DFT results

Crystal, Space group, Functional, Density of states at the Fermi level [per eV per atom]
Zr5Mn4Ga, Pmmm, r²SCAN, 0.71
Mo2Rh3Zn, "P4/mmm, No. 123", r²SCAN, 0.55
ZrW5Mo6, "Immm, No. 71", r²SCAN, 0.42
NiCu2, Pnma, r²SCAN, 0.51
La8Au2Zn, C2/m, r²SCAN, 1.02
Sc5Sb4S, "I4/mmm, No. 139", r²SCAN, 0.26
Ca2Ag5Al5, "Pmmm, No. 47", r²SCAN, 0.33
Ba4Pt2Ag5, "P2/m, No. 10", r²SCAN, 0.30
Bi10Se3, "R-3m, No. 166", r²SCAN+rVV10, 0.072
TiInBi, Fddd, r²SCAN, 0.67
Mg4Rh2PdAu, "R-3m, No. 166", r²SCAN, 0.18
Ti3O, P-31c, r²SCAN, 0.53
Sc2AuS, "Cmcm, No. 63", r²SCAN, 0.50
NbPd2Pt4, "C2/m, No. 12", r²SCAN, 0.77
Nb2Cr4Si5, "Ibam, No. 72", r²SCAN, 0.53
SrFe4P12, Im-3, r²SCAN, 0.43
AgAu8Ga2, "C2/m, No. 12", r²SCAN, 0.23
CaMg6Zn2, "P4/mmm, No. 123", r²SCAN, 0.44
AgAuTe, "F-43m, No. 216", r²SCAN, 0.048
Ni8In2Sb, "C2/m, No. 12", r²SCAN, 0.82
La4SnPTe2, "P2/m, No. 10", r²SCAN+rVV10, 0.33
Sc2MgPd2, "Immm, No. 71", r²SCAN, 0.74
Ca2FeRh2, "Immm, No. 71", r²SCAN, 0.42
La2RhIr, "Amm2, No. 38", r²SCAN, 0.26